Computed values

Calculations on Ca₄Ge₂S₃ (#164) with HSE yield a calculated band-gap energy of 0.8 eV. Calculations on Cu₁₁AgLa₁₂O₃₆ (#2) with HSE yield a calculated band-gap energy of 1.5 eV. Calculations on CO₂ (carbon dioxide) (#166) with DD-RSH-CAM yield a calculated band-gap energy of 12.2 eV. With HSE, we obtain for BaLa2O4 (P3m1) a calculated band-gap energy of 4.4 eV.